In0.1875Ga0.8125As/GaAs0.375P0.625, coherently strained to (001)-oriented GaAs was studied in HSE06 + spin-orbit coupling, where its band offset CBM(GaAs0.375P0.625) − CBM(In0.1875Ga0.8125As) equals 0.402 eV, its band offset VBM(In0.1875Ga0.8125As) − VBM(GaAs0.375P0.625) equals 0.245 eV, its computed band gap E_g of In0.1875Ga0.8125As equals 1.03 eV and its computed band gap E_g of GaAs0.375P0.625 equals 1.68 eV.

Within r²SCAN+rVV10 with HSE06 band edges, monoclinic Cu2SiSe3(010) on a tetragonal CuInS2(110) substrate is found to have a band offset VBM(Cu2SiSe3) − VBM(CuInS2) of 0.624 eV and a band offset CBM(Cu2SiSe3) − CBM(CuInS2) of 0.848 eV.

Within r²SCAN+rVV10, a cubic RbI(100)/tetragonal SnO2(110) junction is found to have an ideal work of separation of 0.547 J/m^2, a shortest nearest-neighbour distance across the interface of 2.64 Å and a dipole potential step across the interface of -1.89 eV.

Within r²SCAN+rVV10 with HSE06 band edges, face-centered cubic Pb(100) deposited on tetragonal SmSF(001) (remark: this method failed a lab check: a barrier's change between two metals on one substrate; 4f levels left out) is found to have an n-type barrier height of -0.0718 eV and a p-type barrier height of 2.11 eV.

Within r²SCAN+rVV10 with HSE06 band edges, Ccce AuSn4(001) on Pmc21 ScAlN2(100) [wurtzite (11-20)] (remark: this method failed a lab check: a barrier's change between two metals on one substrate) is found to have an n-type barrier height of 2.45 eV and a p-type barrier height of 1.76 eV.

a bilayer with HfSeS on top of HfS2 was studied in r²SCAN+rVV10 with HSE06 band edges, where its band offset CBM(HfSeS) − CBM(HfS2) equals 0.145 eV.

Within r²SCAN+rVV10, a fcc Cu(110)/cubic RuAl(110) junction is found to have an ideal work of separation of 3.52 J/m^2, a shortest nearest-neighbour distance across the interface of 2.37 Å and a ΔΦ (Cu relative to RuAl) of -0.381 eV.

Within r²SCAN+rVV10, a tetragonal Ti5Se4(110)/orthorhombic InGaN2(110) [wurtzite (10-10)] junction is found to have a shortest nearest-neighbour distance across the interface of 1.91 Å and a dipole potential step across the interface of -0.536 eV.

Within r²SCAN+rVV10, a cubic YP(100)/rhombohedral KLaTe2(01-12) junction (remark: this method failed a lab check: work of separation) is found to have an ideal work of separation of 0.357 J/m^2.

a bilayer with WTeS on top of phosphorene was studied in HSE06 with r²SCAN's spin-orbit shift, where its computed band gap E_g of phosphorene equals 1.55 eV and its computed band gap E_g of WTeS equals 1.65 eV.

Pnma GeS(001) on Fd-3m Ge(111) was studied in r²SCAN+rVV10 with HSE06 band edges, where its band offset VBM(GeS) − VBM(Ge) equals -1.03 eV and its band offset CBM(GeS) − CBM(Ge) equals -0.0167 eV.

tetragonal Ba3SiO5(110) on an orthorhombic OsP2(001) substrate was studied in r²SCAN+rVV10 with HSE06 band edges, where its band offset VBM(Ba3SiO5) − VBM(OsP2) equals -2.18 eV and its band offset CBM(Ba3SiO5) − CBM(OsP2) equals 1.38 eV.